## near-interfacial O-site C in a heterostructure of amorphous Al₂O₃ on bixbyite-phase In₂O₃(001), in the bixbyite In₂O₃ region, d = 6.2 Å from interface 1
TASK results
remark: one site in one model; a metastable level in HSE06; a nearby site is lower; a lower state of another sort isn't counted; includes a wider rearrangement of the stack; an unsure charge correction; the same calculation in HSE06 missed its lab check
ε(+4/+3) above EV of bixbyite In₂O₃: 1.92 eV